Computed values

When the reaction CH2(SiCl3)2(g) → SiCl3CHSiCl3(g) + H(g) (parent molecule: bis(trichlorosilyl)methane) is calculated with r2SCAN-D4//ωB97X-D3(BJ) (remark: not checked against measurements), the BDE at 0 K is 4.05 eV.
We ran CCSD(T)//ωB97X-D3(BJ) on TiCl(OH)2(g) dissociating to TiCl(OH)(g) and OH(g) (remark: not checked against measurements) and found that its BDE at 0 K is 5.19 eV.
When the reaction HfOF(g) → HfF(g) + O(g) is calculated with r2SCAN-D4//ωB97X-D3(BJ) (remark: not checked against measurements), the BDE at 0 K is 7.66 eV.
We ran r2SCAN-D4//ωB97X-D3(BJ) on FeI2(CO)4(g) dissociating to FeI2(CO)3(g) and CO(g) (remark: not checked against measurements; a ground state's spin is unsure) and found that its BDE at 0 K is 1.54 eV.
When vapor-phase Al(CF3) splitting into one aluminum atom and CF3 is calculated with r2SCAN-D4//ωB97X-D3(BJ) (remark: not checked against measurements), the BDE at 0 K is 2.77 eV.
We ran PBE0-D3(BJ)//ωB97X-D3(BJ) on the gas-phase dissociation SiMe2(OSiMe3)2 → (CH3)2SiOSi(CH3)2OSi(CH3)3 + CH3 (parent molecule: octamethyltrisiloxane) (remark: not checked against measurements) and found that its BDE at 0 K is 3.85 eV.
We ran ωB97M-V//ωB97X-D3(BJ) on the reaction TaOF3(g) → TaF3(g) + O(g) (remark: not checked against measurements) and found that its BDE at 0 K is 7.77 eV.
We ran r2SCAN-D4//ωB97X-D3(BJ) on the gas-phase dissociation SiHEt3 → SiEt3 + H (remark: not checked against measurements) and found that its BDE at 0 K is 3.80 eV.
When ZnCl2(CO)(g) dissociating to ZnCl2(g) and CO(g) is calculated with PBE0-D3(BJ)//ωB97X-D3(BJ) (remark: not checked against measurements), the BDE at 0 K is 0.18 eV.
When the gas-phase dissociation BMe2(SMe) → BMe2 + SMe is calculated with B2GP-PLYP-D3(BJ)//ωB97X-D3(BJ) (remark: not checked against measurements), the BDE at 0 K is 4.49 eV.
When the gas-phase dissociation SnMe(OMe)3 → SnMe(OMe)2 + OCH3 is calculated with B2GP-PLYP-D3(BJ)//ωB97X-D3(BJ) (remark: not checked against measurements), the BDE at 0 K is 3.30 eV.
When the gas-phase dissociation HfCp2Br2 → HfCpBr2 + Cp is calculated with r2SCAN-D4//ωB97X-D3(BJ) (remark: not checked against measurements), the BDE at 0 K is 3.71 eV.
We ran B2GP-PLYP-D3(BJ)//ωB97X-D3(BJ) on the gas-phase dissociation phenol → C6H5O (SMILES Oc1[c]cccc1) + H (remark: not checked against measurements) and found that its BDE at 0 K is 4.77 eV.
We ran ωB97M-V//ωB97X-D3(BJ) on the gas-phase dissociation AlMe2(OSiH3) → AlMe2 + SiH3O (remark: not checked against measurements) and found that its BDE at 0 K is 5.95 eV.
When the reaction COS(g) → CS(g) + O(g) is calculated with ωB97M-V//ωB97X-D3(BJ) (remark: not checked against measurements), the BDE at 0 K is 6.98 eV.
We ran ωB97M-V//ωB97X-D3(BJ) on the gas-phase dissociation GaMe(NCO) → GaMe + NCO (remark: not checked against measurements) and found that its BDE at 0 K is 2.80 eV.
We ran CCSD(T)//ωB97X-D3(BJ) on the gas-phase dissociation SiH2MeCl → SiH2Me + Cl (remark: not checked against measurements) and found that its BDE at 0 K is 4.77 eV.
We ran CCSD(T)//ωB97X-D3(BJ) on the gas-phase dissociation GeHMe2 → GeHMe + CH3 (remark: not checked against measurements) and found that its BDE at 0 K is 2.12 eV.
We ran ωB97M-V//ωB97X-D3(BJ) on the reaction VO2(g) → VO(g) + O(g) (remark: not checked against measurements; unsure, as CCSD(T) disagrees) and found that its BDE at 0 K is 5.35 eV.
We ran B2GP-PLYP-D3(BJ)//ωB97X-D3(BJ) on the gas-phase dissociation RuHCl3 → RuHCl2 + Cl (remark: not checked against measurements; a ground state's spin is unsure) and found that its BDE at 0 K is 2.61 eV.
When the gas-phase dissociation Ir(EtCp)(cod) → Ir(cod) + EtCp (cod: 1,5-cyclooctadiene) is calculated with r2SCAN-D4//ωB97X-D3(BJ) (remark: not checked against measurements), the BDE at 0 K is 4.79 eV.
When the gas-phase dissociation MoO2 → MoO + O is calculated with CCSD(T)//ωB97X-D3(BJ) (remark: not checked against measurements; some of this molecule's thresholds have a large triples correction), the BDE at 0 K is 6.48 eV.
We ran CCSD(T)//ωB97X-D3(BJ) on the gas-phase dissociation HfMeCl3 → HfMeCl2 + Cl (remark: not checked against measurements) and found that its BDE at 0 K is 5.40 eV.
We ran PBE0-D3(BJ)//ωB97X-D3(BJ) on the gas-phase dissociation Mo(acac) → Mo + acac (acac: acetylacetonato) (remark: not checked against measurements; a ground state's spin is unsure) and found that its BDE at 0 K is 3.02 eV.